First-principles data

With EAM (force field), we obtain for Cu3Au-type PdAu3 (uniaxial strain ε = +1.5% along [001]) an E(ε) − E(0) of 0.619 meV/atom and an axial stress under uniaxial loading (tensile positive) of 0.817 GPa.
With PBE+D3(BJ), we obtain for WSTe in Pm (uniaxial strain ε = -3% along [010]) a volume per atom of 21 Å³/atom.
With PBE, we obtain for PNbS5 in Pm an average distance from the P site to its 6 nearest neighbors of 2.543 Å.
With PBE, we obtain for GeSiO4 in Cmmm an electron effective mass of 0.32 m_0.
With PBEsol, we obtain for MgZn2O3 in P3m1 ((0001) plane strained biaxially by -2%) a lowest optical phonon frequency at Γ (imaginary shown as negative) of 51.26 cm⁻¹.
With LDA, we obtain for Ge3Sn in P-4m2 ((100) plane strained biaxially by -1%) a computed band-gap energy of 0.0 eV.
With PET-OMat-S (machine-learned potential), we obtain for ditungsten nitride in P-31m ((0001) plane strained biaxially by -2%) an E(ε) − E(0) of 10.49 meV/atom and a half-trace of the in-plane stress tensor (compression negative) of -7.322 GPa.
With PBE+U, we obtain for Ca3ScMnO6 in C2/c a lattice parameter a of 8.832 Å, a cell length b of 9.381 Å, a cell parameter along the c axis of 6.646 Å and a conventional unit-cell parameter β of 91.90 °.
Calculations on Y3CdAlS7 in P6_3 with PET-MAD-S 1.6 (machine-learned potential) yield a volume per atom of 21 Å³/atom.
Calculations on RbCuTiN2 in P-4m2 (-1.5% uniaxial strain along [100]) with r2SCAN yield a cell parameter along the c axis of 6.516 Å, a mass density of 4.496 g/cc, a mean nearest-neighbor separation of 2.192 Å, a shortest Rb nearest-neighbour distance of 2.918 Å, a distance from rubidium to the furthest atom in its first coordination sphere of 3.609 Å and an avg. transverse strain ε_T of 0.403 %.
Calculations on Ta4N in Pm-3m with PBEsol yield a mass density of 15.95 g/cc, a mean nearest-neighbor separation of 2.302 Å, a lattice parameter a of 4.251 Å and an average Ta-site bond length (first coordination sphere) of 2.713 Å.
With PBE+U, we obtain for Li2SrCrO4 in P3_121 a computed k-mesh bandgap (can be wider than the actual bandgap, values under 0.1 eV given as 0) of 2.18 eV.